Computed values

* CH3O adsorbed on Rh(211) precovered with 1.7 (MeCp) per nm², 1.78 nm² cell: rev-vdW-DF2 (remark: the layer has a lower arrangement that the search missed) minimum bond length from adsorbed-species oxygen to surface rhodium 2.08 angstrom, r_max(C–H), adsorbate-internal bonds 1.11 angstrom, C–O bond length in the adsorbate 1.43 angstrom